transition-state theory on HSE06-D3(BJ)//r2SCAN+rVV10 run on amorphous SiO2 surface with an OH density of 4.1 nm⁻², reaction Ru(PhEt)(Et-chd) → Ru(PhEt)* + Et-chd (Ru(PhEt)(Et-chd) = (1-ethyl-1,4-cyclohexadiene)(ethylbenzene)ruthenium) at a full inhibitor layer of acetic acid (bound by AcOH + OH* → C2H3O2* + H2O; 3.4 per nm²), less one molecule per cell,, 1.45 nm² cell, gas at 10 Pa (remark: not checked against measurements; crowded by its periodic images; from a constrained structure, not a true saddle; one patch of a glass that a learned potential made; the constraint may raise the top; the separated products may be too high; the slab has a lower form; the true top may be higher; with estimated vibrations) finished: log10 of the net rate per site in s⁻¹ at 150 °C, for this reaction in the absence of competing ones = -24.1, log10 of the net rate per site in s⁻¹ at 250 °C, for this reaction in the absence of competing ones = -19.9, log10 of the net rate per site in s⁻¹ at 350 °C, for this reaction in the absence of competing ones = -17.0
transition-state theory on optB88-vdW//r2SCAN+rVV10 run on bare W(110), reaction Mo(NtBu)2(NMe2)2 → Mo(NtBu)(NMe2)2* + NtBu* (Mo(NtBu)2(NMe2)2 = bis(tert-butylimido)bis(dimethylamido)molybdenum) at a full inhibitor layer of butanethiol (bound by BuSH → C4H9* + S* + ½ H2; 2.7 per nm²), 1.48 nm² cell, gas at 10 Pa (remark: not checked against measurements; from a constrained structure, not a true saddle; the inhibitors move aside, over an unknown barrier; the product can fall back, so it assumes a further step that takes 1 s; with estimated vibrations) finished: log10 of the net rate per site in s⁻¹ at 150 °C, for this reaction in the absence of competing ones = -27.0, log10 of the net rate per site in s⁻¹ at 250 °C, for this reaction in the absence of competing ones = -25.6, log10 of the net rate per site in s⁻¹ at 350 °C, for this reaction in the absence of competing ones = -24.6
transition-state theory on r2SCAN+rVV10 run on amorphous Si3N4 with 4.3 NH2 and 4.3 NH per 100 Å² of surface, reaction [C5H9O2]* + Hf(NMe2)4 → NMe2* + [C5H9O2]Hf(NMe2)3 (Hf(NMe2)4 = tetrakis(dimethylamido)hafnium) at a full inhibitor layer of pivalic acid (bound by tBuCOOH + NH2* → C5H9O2* + NH3; 3.4 per nm²), 1.16 nm² cell, gas at 10 Pa (remark: not checked against measurements; from a constrained structure, not a true saddle; its edge-sharing tetrahedra may be unusually reactive; one patch of a glass that a learned potential made; other bonds change too; the final products' energy is unknown; the slab has a lower form; with estimated vibrations) finished: log10 of the net rate per site in s⁻¹ at 150 °C, for this reaction in the absence of competing ones = -67.1, log10 of the net rate per site in s⁻¹ at 250 °C, for this reaction in the absence of competing ones = -55.6, log10 of the net rate per site in s⁻¹ at 350 °C, for this reaction in the absence of competing ones = -47.7